Simulation summary

With r2SCAN+rVV10, we obtain for Ba3LaO4 in C2/m a volume of 19.7 Å³ per atom.